DFT results

crystal	symmetry	case	functional	remark	result
a 2-atom Mo cluster on Si(100)-(2×1), with one Cl on each dimer atom	-	lowest form found, including any reaction with the surface	r²SCAN+rVV10	this method missed its lab check; may include a change of the surface itself; it reacts with the surface, and a lower structure may well be missing	energy per atom above the bulk-metal reference 2.07 eV; average binding energy per atom of the supported cluster, free-atom reference (positive = bound) 3.92 eV
La in place of Hf paired with a vacancy of O at the head-to-tail 90° domain wall on (011) in polar orthorhombic (Pca21) HfO2	-	a twin that exchanges b and c, by the operation (a,c,b), charge +1, defect at (0, 0, 0) and (0.25, -0.25, -0.25) of the non-polar parent's cell, 3-fold O site, one defect per 74 Å² of wall, wall moving with oxygen staying in its cation tetrahedron	PBEsol on r²SCAN+rVV10 geometries	not checked against measurements	total barrier to moving the same area of domain wall with no defect present 0.079 eV
single Sb_Si defect 1.5 Å beneath the Si-terminated IrSi(011) surface	-	cell edges b₀ < a₀ < c₀	r²SCAN+rVV10 on rescaled rev-vdW-DF2 geometries	the same calculation in rev-vdW-DF2 missed its lab check on pure metals; metastable, as the impurity lies lower away from the site; reference state: a whole plane shifted sideways, so it may depend on the slab's size	impurity segregation energy, E(this site) − E(same site type 4.5 Å deep) 0.16 eV
clean (110) facet of Mo	-	reaction [C6H5N]H* + MoCp2H2 → [C6H5N]MoH(C5H5)2* + H2 (MoCp2H2 = bis(cyclopentadienyl)dihydridomolybdenum) at a full inhibitor layer of aniline (bound by aniline → C6H6N* + ½ H2; 2.6 per nm²), simulation cell cross-section 1.54 nm²	r²SCAN+rVV10	not checked against measurements; from a constrained structure, not a true saddle	ΔE‡ relative to the separated reactants 2.75 eV; energy barrier with respect to the adsorbed state 3.52 eV
clean TiN(100)	-	ordered monolayer of the thiol C8H18S (R-SH → RS* + ½ H2, R = octyl), 3.74 molecules per square nanometre, with 1 in the computational cell	rev-vdW-DF2	this kind of calculation missed its lab check; such changes were mostly too negative	work function difference (coated minus uncoated) 1.34 eV
2×1-reconstructed Si(001), otherwise H-terminated	-	reaction GeCl4(g) → GeCl3* + Cl* (dissociative adsorption; GeCl3 goes to the Si atom and Cl to the Ge atom) at neighbouring atoms of two dimers in one row (bare Si and bare Ge), periodic surface cell, 2.36 nm²	transition-state theory on r²SCAN+rVV10	this method missed its lab check on barriers; a lower path may exist	log10 k (s⁻¹) for barrier crossing from the adsorbed state, 800 °C 11.6; log10 k (s⁻¹) for barrier crossing from the adsorbed state, 1000 °C 11.7
alpha-quartz SiO2	P3221	Mg on Si's site, in its lowest form at each charge	HSEsol	not checked against measurements	defect relaxation volume in charge state -2 at EF = E_VBM 15.4 Å^3; charge-state -2 relaxation volume, Fermi level pinned to the conduction band edge -18.0 Å^3; sensitivity of the defect formation energy to biaxial tensile strain in the (001) plane, charge state -2, electron chemical potential at the VBM -72 meV/%; lowest slope of formation energy vs. tensile strain among defect orientations, uniaxial stress along [100], charge -2, Fermi level at the valence band maximum -48 meV/%; max ∂E_form/∂ε for [100] uniaxial stress, tension positive, maximum taken over orientations, charge state q = -2, εF = VBM 0 meV/%
(La, Al) co-substituted perovskite SrTiO3 (1 La on Sr sites and 1 Al on Ti sites per 4 formula units)	-	lowest arrangement found, (110) film clamped to the lattice of SrRuO3, space group P1, pseudocubic axes a ≤ b, single domain at 0 K and fixed strain	r²SCAN+rVV10 with PBEsol's Born charges and ε∞	this method missed its lab check; a very soft mode makes the permittivity uncertain normal to the film; functionals disagree on how polar it is; for one orientation of the dopants; the cell is polar, so this may be a frozen ferroelectric's response; its symmetry isn't settled; omits the quantum motion that keeps real SrTiO3 non-polar	smallest eigenvalue of the static dielectric tensor 79.9; middle principal value of the diagonalised static permittivity tensor 125; largest principal component of the total (electronic + ionic) static dielectric tensor 800
Br_ad on free-standing ML h-BN	-	-	rev-vdW-DF2	the conduction band edge is a weakly bound state; such values missed their lab check	(0/-1) acceptor level below the conduction band 2.51 eV
hydroxylated monoclinic ZrO2(-111), with 4.5 bridging OH per nm²	-	reaction O-H* + Ru(EtCp)2 → O-Ru(EtCp)* + EtCpH (Ru(EtCp)2 = bis(ethylcyclopentadienyl)ruthenium) at a full inhibitor layer of butanal (bound by butanal + H* → C4H9O*; 3.0 per nm²), less one molecule per cell,, 1.33 nm² cell	optB88-vdW//r²SCAN+rVV10	not checked against measurements; the separated products may be too high	reaction energy including product desorption, relative to the separated reactants 1.19 eV
aqueous-phase scission of the silicon–oxygen bond in Si(OH)3-OSi(OSiH3)3 (a molecular model for SiO2) by HF	-	3 added explicit waters, c(etchant) = 1 mol/L, along the associative path	PBE0-D3(BJ)/SMD//B3LYP-D4	this method missed its lab check; the change with temperature is unreliable	lg(k/s⁻¹) per bond from Eyring theory at 80 °C and c(etchant) = 1 mol/L 1.9
second transition state in the aqueous cleavage of the Si-C bond of Si(OH)2F-CH2SiH3 (a cluster model of SiC or SiCO) by water	-	3 further explicit waters, in pure water, associative path; at this point: Si-C breaks and 3 H transfers	B3LYP-D4/C-PCM	-	Si–C(leaving group) distance 2.137 angstrom; modulus of the imaginary frequency ωi 1203 cm⁻¹